Crystal & Space group & System & Functional & Remark & Result \\
\hline
gas-phase dissociation IrCp(CO)(PH3)⁺ → IrCp(PH3)⁺ + CO & - & - & ωB97M-V//ωB97X-D3(BJ) & not checked against measurements; far from the other functionals & dissociation energy at 0 K 2.40 eV \\
gas-phase reaction InH2Me → InH + CH4 & - & - & ωB97M-V//PBE0-D3(BJ) & not checked against measurements & activation enthalpy at 298 K (one step) 245.4 kJ/mol; Gibbs energy of activation at 298 K and 1 bar (one step) 245 kJ/mol; Gibbs energy of activation at 500 K and 1 bar (one step) 244 kJ/mol; Gibbs energy of activation at 700 K and 1 bar (one step) 243 kJ/mol \\
HfO2 (001) facet (monoclinic, aminated, bridging NH2 density 3.8 nm⁻², bridging OH density 3.8 nm⁻²) after an areal HCl uptake of 5.7 nm⁻² & - & surface unit cell of 1.05 nm² & r²SCAN+rVV10 & a rebuilt layer, which a real surface needn't reach; the starting surface has a lower form & mean Bader charge before the modification (lifted surface N bonded to 2 H of the added atoms) -1.33 e; mean Bader charge after the modification (lifted surface N bonded to 2 H of the added atoms) -1.12 e \\
zinc-blende SiC & - & F_C center, 3C polytype, charge +2, spin 1/2, about C3v symmetry, nucleus: Si with 1 F at 1.82 Å and 3 C at 1.83 Å, 3.54 Å from the atom with the most spin & DFT-HSE06 & probably depends on the cell's size; the isotropic part lacks core polarization & principal ²⁹Si hyperfine value (smallest in size) -1.71 MHz; principal ²⁹Si hyperfine value (middle in size) -1.71 MHz; principal ²⁹Si hyperfine value (largest in size) -18.0 MHz \\
bare amorphous InGaZnO4 & - & surface Zn atom (bonded to 3 O, and to O of the adsorbate; 1.7 Å below the adsorbate-free surface's top heavy atom) beside intact adsorbed RuO4, coverage 0.86 per nm² & HSE06 ΔSCF on r²SCAN+rVV10 geometries & its lab check passed, but had no case like this; one small patch, and a learned potential made the glass; its calibration, in a metal, may not carry over & core-level Zn 2p3/2 binding energy (from the vacuum level of the adsorbate-free surface, calibrated to one measured line) 1027.93 eV \\
second transition state in the aqueous cleavage of the Ge-H bond of Ge(GeH3)(OH)2-H (a cluster model of germanium) by HF & - & 3 further explicit waters, etchant at 1 mol/L, associative path; at this point: Ge-H breaks and H transfer & B3LYP-D4/C-PCM & - & Ge-H distance (bond to the leaving group) 1.815 Å; magnitude of the imaginary frequency 678 cm-1 \\
monoclinic Li9Al4 & C2/m & r2SCAN-optimized geometry with lattice parameters b < c < a & HSE06 + Boltzmann transport with a constant mean free path & not checked against measurements & transverse orbital magnetoresistance Δρ/ρ (averaged over three axes, with field times mean free path at 100 T nm) 2.1 %; transverse orbital magnetoresistance Δρ/ρ (averaged over three axes, with field times mean free path at 1000 T nm) 46 %; longitudinal orbital magnetoresistance Δρ/ρ (averaged over three axes, with field times mean free path at 100 T nm) 0.75 %; longitudinal orbital magnetoresistance Δρ/ρ (averaged over three axes, with field times mean free path at 1000 T nm) 15 % \\
gallium zinc oxide (amorphous, 1 Ga per 5 Zn) & - & O atom (neighbours Zn at 1.96 Å (which has 4 O), Zn at 1.97 Å (4 O), Zn at 1.99 Å (3 O), Zn at 2.02 Å (5 O); 2.98 Å from the defect) at interstitial H (charge -1; as H on metal; nearest metals Zn at 1.7 Å, Zn at 1.8 Å, Zn at 2.6 Å, Zn at 3.3 Å and Zn at 3.3 Å) & DFT-r2SCAN & such values missed their lab check; a learned potential made the glass; usually not the lowest form at this charge & quadrupole coupling C_Q of ¹⁷O 2.74 MHz; field-gradient asymmetry η 0.54 \\